Simulation summary

| Crystal | Functional | Remark | Band offset VBM(film) − VBM(substrate) [eV] | Band offset CBM(film) − CBM(substrate) [eV] |
|---|---|---|---|---|
| C (111) [Fd3̄m]/Y₆WO₁₂ (101̄1) [R3̄] interface | r2SCAN+rVV10 with HSE06 band edges | - | 1.85 | 2.74 |
| Cu₂ZnSiTe₄ (001) [I4̄2m]/AgAlS₂ (101) [I4̄2d] interface | r2SCAN+rVV10 with HSE06 band edges | - | 1.44 | -0.87 |
| SiO₂ (001) [I4̄2d]/RbCaF₃ (100) [Pm3̄m] interface | r2SCAN+rVV10 with HSE06 band edges | - | -0.19 | -1.08 |
| BeO (101̄0) [P6₃mc]/Rb₂CaH₄ (001) [I4/mmm] interface | r2SCAN+rVV10 with HSE06 band edges | - | -1.15 | 4.02 |
| ScPdSb (110) [F4̄3m]/GaN (110) [F4̄3m] interface | r2SCAN+rVV10 with HSE06 band edges | - | 2.20 | -0.40 |
| TiCoSb (110) [F4̄3m]/CuGaSe₂ (101) [I4̄2d] interface | r2SCAN+rVV10 with HSE06 band edges | - | 0.26 | 0.30 |
| P-4m2 AlGaAs2(112) [zincblende (110)] on P2/c GdTaO4(001) | r2SCAN+rVV10 with HSE06 band edges | 4f levels left out | 3.86 | 0.00 |
| Ge₂ON₂ (110) [Cmc2₁]/InN (101̄0) [P6₃mc] interface | r2SCAN+rVV10 with HSE06 band edges | - | -1.76 | 2.01 |
| P212121 Rb2S5(001) on C2/c Y2SiO5(10-1) | r2SCAN+rVV10 with HSE06 band edges | - | 2.24 | -1.56 |
| Ba₄As₂O (110) [I4/mmm]/GeS (100) [Pnma] interface | r2SCAN+rVV10 with HSE06 band edges | - | 1.39 | 0.83 |
| Cu₃TaSe₄ (110) [P4̄3m]/AgYTe₂ (100) [P4̄2₁m] interface | r2SCAN+rVV10 with HSE06 band edges | - | -0.02 | 0.94 |
| C2/m Zn2V2O7(111) on R3c LiNbO3(11-20) | r2SCAN+rVV10 with HSE06 band edges | - | 0.84 | -0.74 |